β-GaS in P6<sub>3</sub>/mmc by HSE06 -> computed band gap E<sub>g</sub> 2.40 eV [experiment: band gap 2.5 eV]
rhombohedral RaTiO<sub>3</sub> in R3m by DD-RSH-CAM with spin-orbit coupling -> computed band gap E<sub>g</sub> 5.49 eV
MgCdSe4 in P21/c by r²SCAN+rVV10 -> computed band gap E<sub>g</sub> 1.32 eV
tetragonal Co<sub>4</sub>Pt<sub>5</sub> in I4/mmm by r2SCAN -> computed band gap E<sub>g</sub> 0.00 eV
orthorhombic Ba<sub>2</sub>HfTe<sub>4</sub> in Pbam by HSE06 -> computed band gap E<sub>g</sub> 1.05 eV
triclinic Cs<sub>4</sub>HgCdSn<sub>2</sub> in P-1 by HSE06 -> computed band gap E<sub>g</sub> 0.57 eV
α-MoSi<sub>2</sub> by HSE06 -> computed band gap E<sub>g</sub> 0.00 eV
orthorhombic Ba<sub>2</sub>Sc<sub>2</sub>O<sub>5</sub> in Pbam by HSE06 -> computed band gap E<sub>g</sub> 4.17 eV
Zr2Co2SnTe in Pmc21 by HSE06 -> computed band gap E<sub>g</sub> 0.00 eV
zincblende BeS by an optimally tuned hybrid -> computed band gap E<sub>g</sub> 4.90 eV [experiment: band gap 5.5 eV]
Li2Cu5Zn5 in P3m1 by r2SCAN -> computed band gap E<sub>g</sub> 0.00 eV
hexagonal Ti<sub>2</sub>InO in P6<sub>3</sub>/mmc by r²SCAN+rVV10 -> computed band gap E<sub>g</sub> 0.00 eV
rhombohedral W<sub>2</sub>Si<sub>3</sub>As<sub>3</sub>SeS<sub>3</sub> in R3 by r²SCAN+D4 -> computed band gap E<sub>g</sub> 1.06 eV
cubic SrLaAlSiO6 in F-43m, No. 216 by HSE06 -> computed band gap E<sub>g</sub> 5.93 eV
Hg2TaNbH2S4 in P-6m2 by HSE06 -> computed band gap E<sub>g</sub> 0.46 eV
triclinic CsNiO<sub>2</sub> in P-1 by r²SCAN+U -> computed band gap E<sub>g</sub> 1.49 eV